Computed values

RPBE molecular dynamics run on p(2×2)-reconstructed Si(100) (initially bare, buckled dimers) after an uptake of 13.5 F atoms nm⁻², one impact of a neutral 25 eV He atom, perpendicular incidence, target point 0.1 Å from the highest Si, line 1.30 Å from F lying 0.8 Å above the top and 1.50 Å from F lying 0.6 Å above the top, substrate at 0 K (remark: not checked against measurements; the pseudopotentials make the closest collision's repulsion too low; one trajectory, not a mean) finished: number of unhealed bond breaks in the slab = 0.00
LAK on r2SCAN geometries run on amorphous In-Zn oxide (In:Zn = 1:3), O atom (bonded to 3 In and 1 Zn; 3.08 Å from the defect) at an O vacancy holding two H (charge 0; as two H on metals; the missing O was bonded to 3 In and 1 Zn; nearest metals In at 1.7 Å, Zn at 2.3 Å, In at 2.4 Å, In at 2.7 Å and In at 3.6 Å) (remark: such values missed their lab check; a learned potential made the glass) finished: ¹⁷O quadrupole coupling C_Q (eQV_zz/h) = -1.76 MHz
r²SCAN run on amorphous InGaZnO4 of low density (4.75 g/cm³), O atom (of a hydroxyl; neighbours Zn at 1.98 Å (which has 4 O), Zn at 2.10 Å (3 O), In at 2.44 Å (5 O); H at 0.976 Å; 0.98 Å from the defect) at two interstitial H from a split H2 (charge 0; as one H on metal and a hydroxyl; the metals nearest to either H are In at 1.7 Å, Zn at 2.4 Å, Zn at 2.4 Å, In at 2.8 Å and Zn at 3.4 Å) (remark: not checked against measurements; a learned potential made the glass; the structure isn't a minimum in HSE06; with the core hole its sign may differ) finished: initial-state O 1s binding energy relative to the average for oxygen in the defect-free film = 1.14 eV, initial-state ΔBE(O 1s) vs. the same atom without the defect = 1.53 eV
rev-vdW-DF2 run on Al(CH3)F on Al/Rh-terminated RhAl(110) in the presence of preadsorbed Al(CH3) (6.9 × 10¹⁴ cm⁻²), simulation cell of 1.01 nm² in the surface plane (remark: the layer rearranges into a higher form than its reference, and a lower one may exist; an adsorbed state may be short-lived) finished: net Bader charge of the adsorbate = 0.39 e, work function change upon adsorption, ΔΦ = 0.27 eV, highest harmonic wavenumber of the adsorbate = 3051 cm-1
RPBE//r2SCAN+rVV10 run on Y2O3 in its bulk form (Ia-3), etch reaction 1/2 Y2O3(s) + 3 HCl(g) + DME(g) → YCl3(DME)(g) + 1.5 H2O(g) (DME = 1,2-dimethoxyethane) (remark: only r2SCAN+rVV10 has a lab check's verdict) finished: overall ΔE per removed atom = -1.11 eV
rev-vdW-DF2 run on splitting of CoH(PF3)4* into CoH(PF3)3* and PF3* on the silicon-terminated (111) face of CoSi2 already carrying 4.7 adsorbed iodine atoms per square nanometer, simulation cell of 1.49 nm² in the surface plane (remark: this method missed its lab check on clean surfaces' barriers; only an estimate, as no saddle converged) finished: energy barrier for the surface reaction from the adsorbed initial state = 1.92 eV, saddle-point energy with respect to the gaseous reactant = 1.44 eV, coverage-induced shift of the transition-state energy from its clean-surface value, both relative to the gas phase = 0.35 eV
HSE run on diamond (C), (H_i–Mg_C) defect complex, μ_tot(q = 0) = 1 μB, μ_tot(q = -1) = 0 μB (remark: such energies were too low in their lab check) finished: classical (Franck-Condon) emission energy for radiative electron capture at charge 0 = 3.11 eV, vertical electron photoionization energy of the defect in charge state -1 = 3.39 eV, Eem for hole capture at q = -1 (vertical, if radiative) = 1.91 eV, vertical photoionisation energy for hole release from charge state 0 = 2.18 eV
r2SCAN on r2SCAN+rVV10 geometries run on hydroxylated anatase TiO2 (001) facet with 4.7 singly coordinated OH groups per nm², C atom (bonded to 2 H and 2 C; one of 2 alike) of intact adsorbed BuOH, adsorption density 0.78 nm⁻² (remark: the real surface's full reconstruction is left out) finished: ground-state QTAIM charge of C = 0.07 e, final-state Bader charge of C, including the core-hole charge = -1.04 e, screening electrons gained by the adsorbate with the core hole (Bader count, which overstates charge transfer) = 0.07
r2SCAN+rVV10 run on WCl5 on clean Ta-terminated θ-TaN(0001), molecularly adsorbed at 1.12 per nm² (remark: partly dissociated, with a bond stretched by over 18%; the surface is metastable, as it has a lower form; at best metastable, as a reacted form is lower in r2SCAN+rVV10) finished: closest bonding distance of adsorbate W to surface Ta = 2.61 Å, closest bonding distance of adsorbate Cl to surface Ta = 2.52 Å, maximum adsorption-induced W–Cl bond length change = 0.406 Å
r2SCAN with HSE06 band edges run on lead zirconium oxide (PbZrO3) (Pbam), Cr_Zr center (remark: a charge may not be stable; a further charge may be stable; this method missed its lab check) finished: lowest charge state that is stable = -4 e
r²SCAN run on amorphous Ga-Zn mixed oxide with a molar Ga-to-Zn ratio of 2:1, O atom (bonded to 2 Ga and 1 Zn; 3.02 Å from the defect) at interstitial H (charge -1; as H on metal; nearest metals Zn at 1.7 Å, Ga at 1.7 Å, Ga at 2.8 Å, Ga at 3.0 Å and Ga at 3.4 Å) (remark: not checked against measurements; a learned potential made the glass; usually not the lowest form at this charge; without the cell's charged background, about 0.2 eV higher per unit of positive charge; with the core hole its sign may differ) finished: initial-state O 1s binding energy relative to the average for oxygen in the defect-free film = -0.37 eV, initial-state ΔBE(O 1s) vs. the same atom without the defect = -0.19 eV
rev-vdW-DF2 run on CH3CH(CH3)CH3 adsorbed on the Al/Cu-terminated (101) surface of θ-CuAl2 finished: change in zero-point vibrational energy (ZPVE) upon adsorption = 0 eV, net Bader charge of the adsorbate = -0.08 e, work function change upon adsorption at one adsorbate per 1.41 nm² = -0.07 eV, highest harmonic wavenumber of the adsorbate = 2990 cm-1
HSE06 ΔSCF on r2SCAN geometries run on amorphous indium gallium zinc oxide with an atomic ratio of In:Ga:Zn = 2:1:3, In atom (neighbours O at 2.10, 2.16, 2.16, 2.45 and 2.47 Å; H at 1.83 Å; nearest metal Zn at 3.03 Å; 1.83 Å from the defect) at an O vacancy holding two H (charge 0; as two H on metals; the missing O was bonded to 4 In; nearest metals In at 2.2 Å, In at 2.3 Å, In at 2.4 Å, In at 2.8 Å and Zn at 3.0 Å) (remark: not checked against measurements; a learned potential made the glass) finished: XPS chemical shift ΔEb of the In 3d level relative to its mean in the defect-free film = -0.13 eV
HISS run on Ge on Si's site near the interface of Si4O5N2 on Si(001), 1.4 Å into the amorphous Si4O5N2 from interface 2, at a site bonded to 1 N + 3 O (remark: one site in one model; shallow levels aren't counted) finished: q for all EF within the Si band gap = 0.00 e
r²SCAN run on amorphous In-Ga-Zn oxide (In:Ga:Zn = 4:1:1), O atom (bonded to 2 In and 1 Zn; 3.46 Å from the defect) at interstitial H (charge +1; as a hydroxyl; nearest metals Ga at 2.7 Å, In at 2.7 Å, In at 2.8 Å, In at 2.9 Å and In at 3.0 Å) (remark: not checked against measurements; a learned potential made the glass; includes a lasting rearrangement of the glass; without the cell's charged background, about 0.2 eV higher per unit of positive charge; with the core hole its sign may differ) finished: initial-state O 1s binding energy relative to the average for oxygen in the defect-free film = 0.25 eV, initial-state ΔBE(O 1s) vs. the same atom without the defect = 0.26 eV
DD-PBE0 on HSE06 geometries run on indium phosphide (InP), Pt_In center, charge +1, spin 1, about Cs symmetry, nucleus: P with 1 Pt at 2.35 Å and 3 In at 2.59 to 2.63 Å, 2.35 Å from the atom with the most spin, mean of 2 alike (remark: the ground state is unsure) finished: spin-up minus spin-down electron count in the atom's Voronoi cell = 0.197 electrons
RPBE on r2SCAN geometries run on molybdenum nitride (MoN) (Pnma), Ca_Mo center, element-rich limits at μi = μi(pure element) or where a vacancy formation energy reaches zero, other compounds neglected (remark: not checked against measurements; the perfect host can distort, which makes this less sure) finished: defect formation energy of dissolved Ca, Mo-rich chemical potentials, bulk Ca reference = 0.01 eV, defect formation energy of dissolved Ca, N-rich chemical potentials, bulk Ca reference = -0.43 eV
transition-state theory on HSE06-D3(BJ)//r2SCAN+rVV10 run on α-cristobalite SiO2(101) with 4.9 single silanols per nm², reaction O-AlMeCl* + H → O-AlMe* + HCl (ligand's removal by a hydrogen atom; following O-H* + AlMe2Cl → O-AlMeCl* + CH4; the grafted Al is bonded to one O and one OH of the surface), 1.63 nm² cell (remark: not checked against measurements) finished: log10 of the reaction rate per free site (s⁻¹) from the gas phase at 1 Torr and 100 °C = -9.8, log10 of the reaction rate per free site (s⁻¹) from the gas phase at 1 Torr and 200 °C = -6.5, log10 of the reaction rate per free site (s⁻¹) from the gas phase at 1 Torr and 300 °C = -4.4, log10 of the reaction rate per free site (s⁻¹) from the gas phase at 1 Torr and 400 °C = -3.0
LAK on r2SCAN geometries run on amorphous indium gallium zinc oxide with an atomic ratio of In:Ga:Zn = 5:1:6, Zn atom (bonded to 4 O; to 5 O without the defect; 2.58 Å from the defect) at interstitial H (charge -1; as a hydroxyl; nearest metals Ga at 2.4 Å, In at 2.5 Å, Ga at 2.5 Å, Zn at 2.6 Å and Zn at 2.6 Å) (remark: such values missed their lab check; a learned potential made the glass; it may ionize in a larger cell; metals trap two of the electrons, and in HSE06 such forms are almost never as stable as charge +1; includes a lasting rearrangement of the glass) finished: ⁶⁷Zn C_Q = 14.2 MHz
LAK on r2SCAN geometries run on amorphous In-Zn mixed oxide with a molar In-to-Zn ratio of 2:1, O atom (bonded to 3 In and 1 Zn; 3.68 Å from the defect) at an O vacancy holding one H (charge +1; as H on metal; the missing O was bonded to 3 In; nearest metals In at 2.1 Å, In at 2.2 Å, In at 2.5 Å, Zn at 3.1 Å and Zn at 3.1 Å) (remark: such values missed their lab check; a learned potential made the glass) finished: ¹⁷O quadrupole coupling C_Q (eQV_zz/h) = 3.52 MHz
ωB97X-D3(BJ) run on the transition state of the gas-phase protolysis MoOCl3 + (CH3)2NNH2 → MoO(CH3N(CH3)NH)Cl2 + HCl, doublet path finished: bond-forming H···Cl distance = 1.58 Å, Mayer bond index for the forming H-Cl bond = 0.54
optB88-vdW//rev-vdW-DF2 run on an adlayer of CH3O on Al-terminated D023-ZrAl3(110), 1.47 nm² cell (remark: not checked against measurements) finished: Ē_f per adsorbate (θ = 0.7 nm⁻², zero of energy: CH4(g), H2O(g), H2(g)) = -0.77 eV, Ē_f per adsorbate (θ = 2.7 nm⁻², zero of energy: CH4(g), H2O(g), H2(g)) = -0.71 eV, Ē_f per adsorbate (θ = 4.1 nm⁻², zero of energy: CH4(g), H2O(g), H2(g)) = -0.62 eV, Ē_f per adsorbate (θ = 5.4 nm⁻², zero of energy: CH4(g), H2O(g), H2(g)) = -0.53 eV
rev-vdW-DF2 run on surface reaction SiCl4* → SiCl3* + Cl* on the (110) face of CsCl-type RuSi with mixed Ru–Si termination and 6.2 preadsorbed CO per nm², simulation cell of 0.97 nm² in the surface plane (remark: this method missed its lab check on clean surfaces' barriers; DFT didn't follow the whole path; the clean surface's value is doubtful) finished: coverage-induced shift of the transition-state energy from its clean-surface value, both relative to the gas phase = 0.46 eV
HSE run on alpha-quartz GeO2 (P3121), Y on Ge's site next to a vacancy of O, charge 0, spin 1/2, about C1 symmetry, nucleus: O with 2 Ge at 1.79 to 1.82 Å and 1 Y at 2.62 Å, part of the defect, 1.82 Å from the atom with the most spin (remark: this charge is never the stable one) finished: integrated p spin density inside the atomic PAW sphere = 0.101 electrons